First-principles data

We ran r²SCAN on the recoil ejection of AlF from the surface of initially bare Al(111), then modified (added F: 4.8 per nm²) (kick along the outward normal to the group AlF as a whole, which has 3 Al-F bonds to the surface and whose Al lies 1.63 Å below the highest atom, 0.83 nm² cell at 0 K) and found that its mean Al–F anchoring bond length, pre-kick is 1.72 Å, its Al-F bond length within the group before the kick is 1.63 Å, its sum of Bader charges over the group's atoms prior to recoil is 1.67 e, its Bader charge on the kicked Al atom before the kick is 2.51 e and its average Bader charge on the bonded F neighbours prior to recoil is -0.92 e.